First-principles data

1. rhombohedral LiBiO$_{3}$ (lithium bismuthate) in R$\bar{3}$c: r²SCAN crystallographic density D$_{x}$ 7.351 g/cm^3, mean NN distance 1.947 angstrom, cell parameter a 5.382 angstrom, unit-cell parameter c 14.26 angstrom, average distance from the Bi site to its 6 nearest neighbors 2.107 angstrom
2. rhombohedral NbSc$_{2}$SrO$_{6}$ in R32, at 3 GPa: GGA-PBEsol ΔV/V$_{0}$ -2.364 %